## 6.25 cat% Al-doped polar orthorhombic ZrO2 (Pca21) with charge-compensating vacancies on 1.56% of the oxygen sites and dopants sequentially filling neighboring cation layers perpendicular to the c axis, stress-free conditions, Zr30Al2O63 computational cell, 32 formula units reversing polarization by the lowest-barrier unconstrained path located
HSE06 on r²SCAN+rVV10 geometries results
calculated E_g (at the transition state): 5.54 eV

## freestanding (001)-oriented antipolar Pbca ZrO2 thin film with a thickness of 6 cation layers, indexed on a 10.1 × 5.3 × 5.1 Å cell, bare, doped with 2 N for O and 1 O vacancy per 53 Å² cell, dopants in the middle layers
r²SCAN+rVV10 results
remark: not checked against measurements; the doped film is only metastable
mean change on doping in the bond vectors of cation layer 1, counted from the surface, mean of both faces: 0.24 Å
mean change on doping in the bond vectors of cation layer 2, counted from the surface, mean of both faces: 0.20 Å
mean change on doping in the bond vectors of cation layer 3, counted from the surface, mean of both faces: 0.25 Å

## ruthenium (0001) surface, bare before adsorption, with 1.3 × 10¹⁴ I atoms/cm² adsorbed, reaction HI(g) → I(surface) + 1/2 H2(g), 0.76 nm^2 surface supercell
rev-vdW-DF2//r²SCAN+rVV10 results
remark: r2SCAN+rVV10 missed its lab check
mean ΔE_rxn from zero up to this coverage: -2.47 eV

## (2×1)-reconstructed Si(100) surface with each dimer atom capped by a single H, gain peak (mostly the antisymmetric stretch of H bonded to two B) in the infrared difference spectrum (after less before, reacting groups only, field normal to the surface, 20 cm-1 line width) of the step Si-H* + B2H6 → Si-B2H5* + H2, supercell cross-section 1.2 nm²
r²SCAN+rVV10 results
remark: not checked against measurements; the product may have lower forms
height-matched single-line IR intensity gained per simulation cell: 43 km/mol